DFT results

Task: estimate the DFT (r2SCAN) result for intermetallic LiNiAl (space group Fdd2, orthorhombic).
Answer: magnetic moment 0.00 μB/atom

Q: What does r²SCAN+U give for FeSbOF6 (space group C2, monoclinic)?
A: The magnetic moment is 0.00 μB/atom.